First-principles data

An O atom (bonded to 2 Ga and 1 Zn; 3.90 Å from the defect) at interstitial H (charge -1; as a hydroxyl; nearest metals Ga at 2.4 Å, Ga at 2.4 Å, Ga at 2.6 Å, Ga at 2.9 Å and Ga at 3.0 Å) in amorphous ternary oxide containing gallium and zinc in a mole ratio of 2 to 1 was studied in HSE06 on r2SCAN geometries (remark: such values missed their lab check; a learned potential made the glass; metals trap two of the electrons; includes a lasting rearrangement of the glass), where its ¹⁷O quadrupole coupling C_Q (eQV_zz/h) equals 5.86 MHz.
Within LAK on r2SCAN geometries, an O atom (neighbours Zn at 1.98 Å (which has 4 O), Zn at 2.00 Å (4 O), In at 2.15 Å (5 O), In at 2.25 Å (6 O); 2.56 Å from the defect) at an O vacancy (charge 0; the missing O was bonded to 1 In and 2 Zn; nearest metals Zn at 1.6 Å, Zn at 1.6 Å, In at 2.1 Å, Zn at 2.8 Å and In at 3.0 Å) in amorphous In-Ga-Zn-O (In:Ga:Zn = 1:1:2) (remark: such values missed their lab check; a learned potential made the glass) is found to have a ¹⁷O quadrupole coupling C_Q (eQV_zz/h) of 2.63 MHz and an EFG tensor asymmetry of 0.46.
Within HSE06 on r2SCAN geometries, an O atom (bonded to 3 In; 3.15 Å from the defect) at an O vacancy (charge +2; the missing O was bonded to 4 In; nearest metals In at 2.2 Å, In at 2.4 Å, In at 2.7 Å, In at 2.8 Å and In at 3.5 Å) in amorphous In-Ga-Zn-O (In:Ga:Zn = 10:1:1) (remark: such values missed their lab check; a learned potential made the glass) is found to have a ¹⁷O quadrupole coupling C_Q (eQV_zz/h) of 5.22 MHz.
An O atom (bonded to 2 In and 1 Ga; 3.40 Å from the defect) at interstitial H (charge +1; as a hydroxyl; nearest metals In at 2.5 Å, In at 2.6 Å, In at 2.8 Å, Ga at 2.8 Å and In at 3.1 Å) in amorphous ternary oxide containing indium and gallium in a mole ratio of 2 to 1 was studied in LAK on r2SCAN geometries (remark: such values missed their lab check; a learned potential made the glass), where its ¹⁷O quadrupole coupling C_Q (eQV_zz/h) equals 4.36 MHz.
An O atom (bonded to 1 Ga and 2 Zn; 2.65 Å from the defect) at interstitial H (charge -1; as H on metal; nearest metals Zn at 1.6 Å, Ga at 1.7 Å, Ga at 3.0 Å, Ga at 3.1 Å and Ga at 3.6 Å) in amorphous ternary oxide containing gallium and zinc in a mole ratio of 5 to 1 was studied in LAK on r2SCAN geometries (remark: such values missed their lab check; a learned potential made the glass; usually not the lowest form at this charge; the sign means little, as η is near 1), where its ¹⁷O quadrupole coupling C_Q (eQV_zz/h) equals 4.88 MHz.
An O atom (bonded to 2 In, 1 Ga and 1 Zn; to 1 In, 1 Ga and 1 Zn without the defect; 2.54 Å from the defect) at an O vacancy with one H 2.0 Å away (charge -1; as H on metal; the missing O was bonded to 1 In and 2 Ga; the metals nearest to the vacant site are Ga at 1.5 Å, In at 1.6 Å, Ga at 2.3 Å, Ga at 3.3 Å and Zn at 3.6 Å) in amorphous In-Ga-Zn oxide (In:Ga:Zn = 1:4:1) was studied in LAK on r2SCAN geometries (remark: such values missed their lab check; a learned potential made the glass; metals trap two of the electrons, and in HSE06 such forms are almost never as stable as charge +1), where its ¹⁷O quadrupole coupling C_Q (eQV_zz/h) equals -3.82 MHz.
Within LAK on r2SCAN geometries, an O atom (bonded to 2 In and 2 Zn; 3.28 Å from the defect) at an O vacancy holding one H (charge +1; as H on metal; the missing O was bonded to 4 In; nearest metals In at 1.9 Å, In at 2.4 Å, In at 2.4 Å, In at 2.8 Å and Zn at 3.5 Å) in amorphous ternary oxide containing indium and zinc in a mole ratio of 2 to 1 (remark: such values missed their lab check; a learned potential made the glass) is found to have a ¹⁷O quadrupole coupling C_Q (eQV_zz/h) of 1.52 MHz.
An O atom (bonded to 3 Ga; 3.17 Å from the defect) at an O vacancy (charge +2; the missing O was bonded to 1 In and 2 Ga; nearest metals In at 2.3 Å, Ga at 2.5 Å, Ga at 2.9 Å, Ga at 3.1 Å and Ga at 3.3 Å) in amorphous In-Ga oxide (In:Ga = 1:5) was studied in LAK on r2SCAN geometries (remark: such values missed their lab check; a learned potential made the glass; includes a lasting rearrangement of the glass), where its ¹⁷O quadrupole coupling C_Q (eQV_zz/h) equals 4.31 MHz.
An O atom (bonded to 1 In and 3 Zn; 3.76 Å from the defect) (the higher in coupling of 2 such) at an O vacancy (charge 0; the missing O was bonded to 1 In and 3 Zn; nearest metals Zn at 1.7 Å, In at 2.4 Å, Zn at 2.4 Å, Zn at 2.7 Å and Zn at 3.0 Å) in amorphous In-Zn oxide (In:Zn = 1:2) was studied in LAK on r2SCAN geometries (remark: such values missed their lab check; a learned potential made the glass), where its ¹⁷O quadrupole coupling C_Q (eQV_zz/h) equals 2.73 MHz.
Within r2SCAN, an O atom (bonded to 3 In and 1 Ga at 1.92 to 2.43 Å) in amorphous In-Ga-Zn-O (In:Ga:Zn = 3:2:1) (defect-free, quenched sample 7) (remark: such values missed their lab check; a learned potential made the glass) is found to have a ¹⁷O quadrupole coupling C_Q (eQV_zz/h) of -3.05 MHz and an EFG tensor asymmetry of 0.67.
Within r2SCAN, an O atom (bonded to 1 Ga and 2 Zn at 1.81 to 2.00 Å) in amorphous Ga-Zn oxide (Ga:Zn = 1:2) (defect-free, quenched sample 5) (remark: such values missed their lab check; a learned potential made the glass; the sign means little, as η is near 1) is found to have a ¹⁷O quadrupole coupling C_Q (eQV_zz/h) of 4.82 MHz and an EFG tensor asymmetry of 1.
An O atom (bonded to 3 Ga at 1.87 to 1.92 Å) in amorphous In-Ga-Zn-O (In:Ga:Zn = 2:3:1) (defect-free, quenched sample 8) was studied in r2SCAN (remark: such values missed their lab check; a learned potential made the glass), where its ¹⁷O quadrupole coupling C_Q (eQV_zz/h) equals 5.54 MHz and its EFG tensor asymmetry equals 0.52.
Within LAK on r2SCAN geometries, an O atom (bonded to 1 In, 1 Ga and 3 Zn; to 1 In, 1 Ga and 2 Zn without the defect; 3.49 Å from the defect) at interstitial H (charge +1; as a hydroxyl; nearest metals Zn at 2.4 Å, Zn at 2.4 Å, Zn at 2.5 Å, Zn at 2.7 Å and In at 2.7 Å) in amorphous In-Ga-Zn-O (In:Ga:Zn = 1:1:4) (remark: such values missed their lab check; a learned potential made the glass) is found to have a ¹⁷O quadrupole coupling C_Q (eQV_zz/h) of 1.49 MHz.
Within r2SCAN, an O atom (bonded to 2 Ga and 2 Zn; 3.23 Å from the defect) at an O vacancy holding one H (charge -1; as H on metal; the missing O was bonded to 4 Zn; nearest metals Zn at 1.6 Å, Zn at 1.7 Å, Zn at 1.7 Å, Zn at 2.2 Å and Zn at 3.5 Å) in amorphous ternary oxide containing gallium and zinc in a mole ratio of 1 to 5 (remark: such values missed their lab check; a learned potential made the glass; metals trap two of the electrons, and in HSE06 such forms are almost never as stable as charge +1) is found to have a ¹⁷O quadrupole coupling C_Q (eQV_zz/h) of 2.40 MHz and an EFG tensor asymmetry of 0.78.
Within r2SCAN, an O atom (bonded to 3 Ga at 1.87 to 2.07 Å) in non-crystalline Ga$_2$O$_3$ (defect-free, quenched sample 7) (remark: such values missed their lab check; a learned potential made the glass; the sign means little, as η is near 1) is found to have a ¹⁷O quadrupole coupling C_Q (eQV_zz/h) of -4.71 MHz and an EFG tensor asymmetry of 0.92.
Within r2SCAN, an O atom (bonded to 1 In, 1 Ga and 1 Zn; 2.62 Å from the defect) at interstitial H (charge -1; as H on metal; nearest metals Ga at 1.6 Å, Zn at 2.6 Å, Ga at 2.8 Å, Zn at 2.9 Å and In at 3.0 Å) in amorphous In-Ga-Zn oxide (In:Ga:Zn = 1:2:1) (remark: such values missed their lab check; a learned potential made the glass; usually not the lowest form at this charge; includes a lasting rearrangement of the glass; the sign means little, as η is near 1) is found to have a ¹⁷O quadrupole coupling C_Q (eQV_zz/h) of 5.23 MHz and an EFG tensor asymmetry of 0.90.